Simulation summary

* Ta$_3$W$_3$Mo$_2$ [Immm]: PBEsol bulk modulus 269 GPa
* Cs6TeSO8F2 [F-43m]: SevenNet-l3i5 (machine-learned potential) bulk modulus 24 GPa
* HfZrTaNbSn$_2$ [C2]: r2SCAN bulk modulus 137 GPa
* CoPtSi2 [P21]: MACE-MPA-0 (machine-learned potential) bulk modulus 207 GPa
* MnCoGe [P-62m]: r2SCAN (remark: doubtful: it relaxed to a cell whose proportions differ from the given one's by over 8%) bulk modulus 140 GPa
* Zr$_3$TaPt$_2$Ge$_4$ [Cm]: SevenNet-0 (machine-learned potential) bulk modulus 134 GPa
* Cs$_2$PdTeO$_6$ [P-3m1]: PBEsol bulk modulus 35 GPa
* Rb$_2$LiAlF$_6$ [P-3m1]: SevenNet-l3i5 (machine-learned potential) bulk modulus 22 GPa
* Sr$_2$MgS$_2$I$_2$ [I4/mmm]: MACE-MPA-0 (machine-learned potential) bulk modulus 36 GPa
* ZrRh$_3$Ge$_2$ [P6$_3$/mmc]: PBEsol bulk modulus 207 GPa
* Ca$_5$Mg$_4$Al [P4/mmm]: PET-OMat-S (machine-learned potential) bulk modulus 26 GPa
* Pb4SeTeS2 [Cmmm]: PBEsol bulk modulus 54 GPa
* TiCu$_3$Ag$_5$ [Imm2]: PET-OMat-S (machine-learned potential) bulk modulus 107 GPa
* Ti$_2$VSi$_2$Ge [Cmmm]: PBEsol bulk modulus 148 GPa
* HfIr$_8$ [I4/mmm]: PBEsol bulk modulus 343 GPa
* Fe$_2$CoPd$_3$ [P4/mmm]: EAM (force field) bulk modulus 180 GPa